a-SiO2 (4.1 OH/nm²), band of the N-C stretch of CH2 bonded to C and N (mixed with the N-C stretch of CH3 bonded to N; one mode per cell) at the reacting site before the step O-H* + (O)2Hf(NEtMe)2* → (O)3Hf(NEtMe)* + HNEtMe (earlier: Hf(NEtMe)4 binds at O-H and loses NEtMe as HNEtMe, then the grafted group loses NEtMe as HNEtMe to another O-H), slab model with a cell area of 1.5 nm²
functional: PBEsol
remark: not checked against measurements; one small patch, and a learned potential made the glass; rough, from few k-points
infrared band strength per cell, summed over the two in-plane axes: 72 km/mol